{"formula": "Fe19As10", "sg": "P4, tetragonal", "xc": "DFT (r2SCAN)", "largest local moment [Bohr magnetons]": 2.96, "saturation magnetic polarisation Js [T]": 1.49, "magnitude of the spin polarization at the Fermi level [%]": 31, "ferromagnetic stabilization energy relative to the lowest competing magnetic order [meV per magnetic atom]": 5}
{"formula": "Ca8NbMo7O32", "sg": "P-4, tetragonal", "xc": "r2SCAN+U", "remark": "the magnetic order is undecided", "largest local moment [Bohr magnetons]": 0.14, "saturation magnetic polarisation Js [T]": 0.02, "magnitude of the spin polarization at the Fermi level [%]": 100}
{"formula": "PaOTe", "sg": "P4/nmm", "xc": "DFT (r2SCAN)", "largest local moment [Bohr magnetons]": 0.77, "saturation magnetic polarisation Js [T]": 0.17, "magnitude of the spin polarization at the Fermi level [%]": 89, "ferromagnetic stabilization energy relative to the lowest competing magnetic order [meV per magnetic atom]": 14.6}
{"formula": "Cr3Nb9S16", "sg": "P2_1, monoclinic", "xc": "DFT (r2SCAN)", "remark": "the magnetic order is undecided", "largest local moment [Bohr magnetons]": 3.36, "saturation magnetic polarisation Js [T]": 0.00, "ferromagnetic stabilization energy relative to the lowest competing magnetic order [meV per magnetic atom]": -30}